HSE06 on r2SCAN geometries predicts that an O atom (bonded to 1 Ga and 2 Zn; to 1 Ga and 3 Zn without the defect; 3.13 Å from the defect) at an O vacancy holding two H (charge 0; as two H on metals; the missing O was bonded to 2 Ga and 2 Zn; nearest metals Ga at 2.2 Å, Ga at 2.4 Å, Zn at 2.5 Å, Zn at 2.6 Å and Ga at 3.6 Å) in a-Ga-Zn-O (cation ratio Ga:Zn = 2:1) (remark: such values missed their lab check; a learned potential made the glass) has a quadrupole coupling C_Q of ¹⁷O of 4.38 MHz.

LAK on r2SCAN geometries predicts that an O atom (bonded to 1 In and 2 Ga at 1.84 to 2.17 Å) in a-In-Ga-O (cation ratio In:Ga = 1:5) (defect-free quenched configuration #3) (remark: such values missed their lab check; a learned potential made the glass) has a quadrupole coupling C_Q of ¹⁷O of 5.13 MHz.

LAK on r2SCAN geometries predicts that an O atom (bonded to 2 Ga and 1 Zn; 3.62 Å from the defect) at an O vacancy (charge 0; the missing O was bonded to 4 Zn; nearest metals Zn at 1.8 Å, Zn at 1.8 Å, Zn at 1.9 Å, Zn at 3.0 Å and Ga at 3.3 Å) in a-Ga-Zn-O (cation ratio Ga:Zn = 1:1) (remark: such values missed their lab check; a learned potential made the glass) has a quadrupole coupling C_Q of ¹⁷O of 5.40 MHz.

LAK on r2SCAN geometries predicts that an O atom (bonded to 2 Ga and 1 Zn; 3.15 Å from the defect) at an O vacancy (charge 0; the missing O was bonded to 1 In, 1 Ga and 1 Zn; nearest metals Ga at 1.7 Å, Zn at 1.7 Å, In at 2.9 Å, Ga at 3.1 Å and Ga at 3.2 Å) in amorphous In-Ga-Zn oxide (In:Ga:Zn = 1:2:1) (remark: such values missed their lab check; a learned potential made the glass; includes a lasting rearrangement of the glass) has a quadrupole coupling C_Q of ¹⁷O of 4.99 MHz.